{"formula": "methylated amorphous SiO2 with 2.8 Si-CH3/nm² and 1.4 OH/nm² (model of SiOCH)", "case": "reaction O-H* + AlEt3 → O-AlEt2* + C2H6 (AlEt3 = triethylaluminium), supercell area 1.45 nm², p_gas = 10 Pa", "xc": "transition-state theory on rev-vdW-DF2//r²SCAN+rVV10", "remark": "this method missed its lab check on sticking probabilities; one patch of a glass that a learned potential made; the slab may have a lower form", "Arrhenius activation energy of the reaction from the adsorbed state (250 °C) [eV]": 0.20, "log10 of the rate constant of the reaction from the adsorbed state in s⁻¹ (250 °C)": 11.3, "log10 of the reverse rate constant in s⁻¹ (250 °C)": -3.7, "log10 of the reaction probability per collision (250 °C)": -0.2}